Computed values

Ti on Hf's site in a stack of amorphous HfO2 between TiN(001) electrodes, 8.7 Å from the electrode's outer plane at interface 2, in the amorphous HfO2, at a site bonded to 6 O, 8.6×10¹³ per cm²
functional: LAK
remark: one site in one model; not checked against measurements
E^f at the electrode E_F against elemental hcp Ti and hcp Hf: 0.71 eV